DFT results

compound	space group	case	theory	remark	result
ordered In0.2Al0.8Sb	I-4m2, no. 119	-1.6% biaxial strain in the (001) plane	PET-OMAD-S (machine-learned potential)	-	energy relative to the unstrained structure 3.532 meV/atom; half-trace of the in-plane stress tensor (compression negative) -1.168 GPa
MgAlIn2	I-4m2	-3% biaxial strain in the (001) plane	TM	doubtful	energy relative to the unstrained structure 7.993 meV/atom